SrSi4O9 (C2/m) / r2SCAN / density 2.99 g/cm³ / cohesive energy 6.34 eV/atom
orthorhombic Ba2CdAs2 (Pmmn, #59) / DD-RSH-CAM with spin-orbit coupling / computed excess of the least direct gap over the band gap by DD-RSH-CAM 0.00 eV
orthorhombic Ca7Cu8NiO16 (Amm2, #38) / r²SCAN+U / shear modulus 45 GPa / Young's modulus 121 GPa
monoclinic Hf2CuBeAl2 (C2/m, #12) / r2SCAN / spin polarisation of the current, negative for the minority spin -23 % / lowest plasma frequency of any direction 4.05 eV / highest plasma frequency of any direction 4.28 eV / resistivity times mean free path 12.8 10⁻¹⁶ Ω m² / resistivity times mean free path, along the best axis 12.4 10⁻¹⁶ Ω m² / resistivity times mean free path, along the worst axis 13.5 10⁻¹⁶ Ω m²
Sc4SbTe3 (I4/mmm), interstitial H / r²SCAN+rVV10 / binding energy of one added H atom -0.19 eV / volume that one added H atom takes up 4.1 Å³ / change of the cell's net moment with one H atom added 0.35 μB
monoclinic PbZnIn4V6O24 (C2/m, #12) / r²SCAN+U / density 4.88 g/cm³ / energy above competing phases 12 meV/atom
monoclinic Mg2PtTi2O8 (100) (C2/m, #12), slab: large / the study of adsorption in HSE06+D4 (starting from r²SCAN's structures) / adsorption energy of OH by HSE06+D4 1.86 eV
monoclinic Sn5O6 (P21/c, #14) / r²SCAN+rVV10 / density 6.05 g/cm³ / energy above competing phases 38 meV/atom / cohesive energy 4.69 eV/atom
tetragonal Ba40MoGeBi14O16 (I4/mmm, #139) / r²SCAN+rVV10 / formation energy -1.81 eV/atom
tetragonal Y3Sb5O12 (P4mm, #99) / r2SCAN / shear modulus 43 GPa / Young's modulus 106 GPa
tetragonal AcRu2Ge2 (I4/mmm, #139) / r2SCAN / volume 19.8 Å³/atom
orthorhombic Si(SO4)2 (Pnnm, #58) / HSE06 with spin-orbit coupling where it matters, at 300 K / density-of-states mass of the electrons in HSE06 0.48 mₑ
tetragonal BeHf8Te4 (I-42m, #121) / r²SCAN+rVV10 / formation energy -0.40 eV/atom
tetragonal BaPd2Si2 (001) (I4/mmm, #139) / r2SCAN / surface energy 0.81 J/m2
Ti3Au2N2 (P-3m1), (0001) surface / r2SCAN (remark: on (0001), next to Au) / barrier to splitting gaseous H2O in r2SCAN 1.56 eV / barrier to splitting adsorbed H2O in r2SCAN 1.82 eV / transition-state energy for splitting H2O in r2SCAN 1.56 eV / energy of H2O's fragments side by side in r2SCAN 1.24 eV
trigonal Ga2SbSe (P-3m1, #164) / r²SCAN+D4 / density 5.25 g/cm³ / energy above competing phases 112 meV/atom / states at Fermi level 0.06 per eV per atom